Cl absorbed interstitially just beneath the NiSi(010) surface with Ni/Si termination, axes b < a < c, 1.7 Cl atoms/nm², most stable site 2.15 to 4.3 Å deep; rev-vdW-DF2 (remark: a host atom moved far off its site; metastable, as a structure with a displaced host atom lies over 1 eV lower); Cl z-coordinate relative to the top atoms of the clean slab (positive towards vacuum) -3.38 Å; Cl–Ni nearest-neighbour distance 2.11 Å; Cl–Si nearest-neighbour distance 2.20 Å; Bader net atomic charge Q(Cl) -0.71 e
Cl in place of one Si atom 3.1 Å below the Ni-terminated δ-Ni2Si(100) surface, axes b < a < c; rev-vdW-DF2; Cl z-coordinate relative to the top atoms of the clean slab (positive towards vacuum) -2.87 Å; Δr(Cl) relative to the lattice site 0.24 Å; Cl–Ni nearest-neighbour distance 2.24 Å; Bader net atomic charge Q(Cl) -0.53 e; max. host atom displacement 0.23 Å
single chlorine solute atom on a substitutional site 2.1 Å below the (0001) surface of ruthenium; rev-vdW-DF2; Cl z-coordinate relative to the top atoms of the clean slab (positive towards vacuum) -1.39 Å; Δr(Cl) relative to the lattice site 0.67 Å; Cl–Ru nearest-neighbour distance 2.26 Å; Bader net atomic charge Q(Cl) -0.39 e; max. host atom displacement 0.18 Å
chlorine substituting for a single rhodium atom 3.3 Å beneath the silicon-terminated (011) surface of RhSi in the MnP structure, Cl relaxes to an off-site position, axes chosen so that b < a < c; rev-vdW-DF2 (remark: a whole plane shifted sideways, so it may depend on the slab's size); Cl z-coordinate relative to the top atoms of the clean slab (positive towards vacuum) -3.37 Å; Δr(Cl) relative to the lattice site 0.86 Å; Cl–Rh nearest-neighbour distance 2.31 Å; Cl–Si nearest-neighbour distance 2.38 Å; Bader net atomic charge Q(Cl) -0.69 e; max. host atom displacement 0.75 Å
one chlorine atom incorporated on the aluminum sublattice of RhAl at 4.3 Å below the Al/Rh-terminated (110) face; rev-vdW-DF2; Cl z-coordinate relative to the top atoms of the clean slab (positive towards vacuum) -4.23 Å; Δr(Cl) relative to the lattice site 0.08 Å; Cl–Rh nearest-neighbour distance 2.55 Å; Cl–Al nearest-neighbour distance 3.00 Å; Bader net atomic charge Q(Cl) -0.44 e; max. host atom displacement 0.08 Å
Cl in place of one Co atom 4.3 Å below the Co/Si-terminated CoSi(100) surface; rev-vdW-DF2 (remark: metastable, as a structure with a displaced host atom lies lower); Cl z-coordinate relative to the top atoms of the clean slab (positive towards vacuum) -4.33 Å; Δr(Cl) relative to the lattice site 0.67 Å; Cl–Si nearest-neighbour distance 2.18 Å; Cl–Co nearest-neighbour distance 2.25 Å; Bader net atomic charge Q(Cl) -0.88 e; max. host atom displacement 0.44 Å
Si-terminated CoSi2(111) surface with one Si atom at 6.1 Å depth replaced by Cl; rev-vdW-DF2; Cl z-coordinate relative to the top atoms of the clean slab (positive towards vacuum) -5.95 Å; Δr(Cl) relative to the lattice site 0.15 Å; Cl–Co nearest-neighbour distance 2.28 Å; Cl–Si nearest-neighbour distance 2.75 Å; Bader net atomic charge Q(Cl) -0.50 e; max. host atom displacement 0.17 Å
interstitial Cl in the subsurface of Si-terminated NiSi2(111), 2.0 Cl atoms/nm², lowest-energy site 2.58–5.16 Å below the surface; rev-vdW-DF2 (remark: a whole plane shifted sideways, so it may depend on the slab's size); Cl z-coordinate relative to the top atoms of the clean slab (positive towards vacuum) -4.80 Å; Cl–Ni nearest-neighbour distance 2.11 Å; Cl–Si nearest-neighbour distance 2.17 Å; Bader net atomic charge Q(Cl) -0.89 e
one chlorine atom incorporated substitutionally on the silicon sublattice of tetragonal MoSi2 at 4.5 Å below the Mo/Si-terminated (110) surface; rev-vdW-DF2; Cl z-coordinate relative to the top atoms of the clean slab (positive towards vacuum) -4.46 Å; Δr(Cl) relative to the lattice site 0.09 Å; Cl–Mo nearest-neighbour distance 2.52 Å; Cl–Si nearest-neighbour distance 2.72 Å; Bader net atomic charge Q(Cl) -0.65 e; max. host atom displacement 0.16 Å
Cl in place of one Sc atom 0.2 Å below the Al/Sc-terminated Al3Sc(111) surface, Cl relaxes off the site; rev-vdW-DF2; Cl z-coordinate relative to the top atoms of the clean slab (positive towards vacuum) 1.46 Å; Δr(Cl) relative to the lattice site 2.35 Å; Cl–Al nearest-neighbour distance 2.38 Å; Bader net atomic charge Q(Cl) -0.90 e; max. host atom displacement 0.21 Å
subsurface Cl_i in Ir(111), 1.7 Cl atoms/nm², lowest-energy site 2.15–4.3 Å below the surface; rev-vdW-DF2 (remark: a whole plane shifted sideways, so it may depend on the slab's size; metastable, as a structure with a displaced host atom lies over 1 eV lower); Cl z-coordinate relative to the top atoms of the clean slab (positive towards vacuum) -2.32 Å; Cl–Ir nearest-neighbour distance 2.28 Å; Bader net atomic charge Q(Cl) -0.28 e
Cl in place of one Co atom 4.1 Å below the Al/Co-terminated CoAl(110) surface; rev-vdW-DF2; Cl z-coordinate relative to the top atoms of the clean slab (positive towards vacuum) -3.72 Å; Δr(Cl) relative to the lattice site 0.58 Å; Cl–Al nearest-neighbour distance 2.32 Å; Cl–Co nearest-neighbour distance 2.38 Å; Bader net atomic charge Q(Cl) -1.14 e; max. host atom displacement 0.40 Å
Cl in place of one Ti atom 4.2 Å below the Al-terminated γ-TiAl(110) surface, indices of the four-atom cell; rev-vdW-DF2; Cl z-coordinate relative to the top atoms of the clean slab (positive towards vacuum) -4.18 Å; Δr(Cl) relative to the lattice site 0.02 Å; Cl–Ti nearest-neighbour distance 2.52 Å; Cl–Al nearest-neighbour distance 2.93 Å; Bader net atomic charge Q(Cl) -0.97 e; max. host atom displacement 0.32 Å
Cl in place of one Zr atom 4.3 Å below the Si-terminated ZrSi2(021) surface, axes c < a < b, Cl relaxes off the site; rev-vdW-DF2; Cl z-coordinate relative to the top atoms of the clean slab (positive towards vacuum) -4.68 Å; Δr(Cl) relative to the lattice site 1.09 Å; Cl–Si nearest-neighbour distance 2.44 Å; Bader net atomic charge Q(Cl) -0.79 e; max. host atom displacement 0.57 Å
interstitial Cl in the subsurface of Al-terminated RuAl(100), Cl in its lowest-energy position at depths up to 2.15 Å, 1.4 atoms nm⁻²; rev-vdW-DF2 (remark: a host atom moved far off its site); Cl z-coordinate relative to the top atoms of the clean slab (positive towards vacuum) -1.94 Å; Cl–Ru nearest-neighbour distance 2.20 Å; Cl–Al nearest-neighbour distance 2.29 Å; Bader net atomic charge Q(Cl) -0.93 e
substitutional Cl on the Ti site 4.5 Å below the Si-terminated C49-TiSi2(021) surface, axes a < c < b, Cl relaxes off the site; rev-vdW-DF2 (remark: the real surface would probably be partly covered by its own adatoms; a host atom moved far off its site); Cl z-coordinate relative to the top atoms of the clean slab (positive towards vacuum) -3.33 Å; Δr(Cl) relative to the lattice site 1.17 Å; Cl–Si nearest-neighbour distance 2.41 Å; Bader net atomic charge Q(Cl) -0.78 e; max. host atom displacement 1.31 Å
Si-terminated PtSi(011) surface with one Si atom at 3.1 Å depth replaced by Cl, axes chosen so that b < a < c; rev-vdW-DF2; Cl z-coordinate relative to the top atoms of the clean slab (positive towards vacuum) -3.02 Å; Δr(Cl) relative to the lattice site 0.42 Å; Cl–Pt nearest-neighbour distance 2.49 Å; Bader net atomic charge Q(Cl) -0.40 e; max. host atom displacement 0.63 Å
one Cl atom filling a single Ni vacancy 1.4 Å beneath the Al-terminated (100) facet of NiAl; rev-vdW-DF2 (remark: metastable, as the impurity lies over 1 eV lower away from the site); Cl z-coordinate relative to the top atoms of the clean slab (positive towards vacuum) -1.50 Å; Δr(Cl) relative to the lattice site 0.15 Å; Cl–Al nearest-neighbour distance 2.54 Å; Cl–Ni nearest-neighbour distance 2.83 Å; Bader net atomic charge Q(Cl) -1.19 e; max. host atom displacement 0.28 Å
subsurface Cl_i in Pt(111), 2.1 Cl atoms/nm², lowest-energy site 2.15–4.3 Å below the surface; rev-vdW-DF2 (remark: a host atom moved far off its site); Cl z-coordinate relative to the top atoms of the clean slab (positive towards vacuum) -2.32 Å; Cl–Pt nearest-neighbour distance 2.31 Å; Bader net atomic charge Q(Cl) -0.19 e
Cl in place of one Cu atom 4.1 Å below the Cu(111) surface; rev-vdW-DF2; Cl z-coordinate relative to the top atoms of the clean slab (positive towards vacuum) -4.29 Å; Δr(Cl) relative to the lattice site 0.14 Å; Cl–Cu nearest-neighbour distance 2.51 Å; Bader net atomic charge Q(Cl) -0.55 e; max. host atom displacement 0.11 Å
one Cl atom filling a single Ta vacancy 3.3 Å beneath the Si-terminated (10-12) facet of TaSi2, Cl shifts off the site during geometry optimization; rev-vdW-DF2 (remark: a host atom moved far off its site; metastable, as a structure with a displaced host atom lies over 1 eV lower); Cl z-coordinate relative to the top atoms of the clean slab (positive towards vacuum) -2.56 Å; Δr(Cl) relative to the lattice site 1.16 Å; Cl–Si nearest-neighbour distance 2.41 Å; Cl–Ta nearest-neighbour distance 2.58 Å; Bader net atomic charge Q(Cl) -0.75 e; max. host atom displacement 1.42 Å
substitutional Cl at a top-layer Si site of the Si-terminated IrSi(011) surface, Cl relaxes to an off-site position, axes chosen so that b < a < c; rev-vdW-DF2; Cl z-coordinate relative to the top atoms of the clean slab (positive towards vacuum) 0.99 Å; Δr(Cl) relative to the lattice site 1.78 Å; Cl–Ir nearest-neighbour distance 2.39 Å; Bader net atomic charge Q(Cl) -0.39 e; max. host atom displacement 0.32 Å
Cl_W defect 4.6 Å below the W(100) surface; rev-vdW-DF2; Cl z-coordinate relative to the top atoms of the clean slab (positive towards vacuum) -4.11 Å; Δr(Cl) relative to the lattice site 0.53 Å; Cl–W nearest-neighbour distance 2.43 Å; Bader net atomic charge Q(Cl) -0.74 e; max. host atom displacement 0.14 Å
Cl_Si in CsCl-type RuSi(110) (Ru/Si termination, site depth 4.2 Å); rev-vdW-DF2; Cl z-coordinate relative to the top atoms of the clean slab (positive towards vacuum) -4.13 Å; Δr(Cl) relative to the lattice site 0.08 Å; Cl–Ru nearest-neighbour distance 2.46 Å; Cl–Si nearest-neighbour distance 2.96 Å; Bader net atomic charge Q(Cl) -0.43 e; max. host atom displacement 0.08 Å